Simulation summary

| crystal | symmetry | functional | computed bandgap [eV] |
|---|---|---|---|
| Nb<sub>6</sub>Cr | C2/m | HSE12s | 0.00 |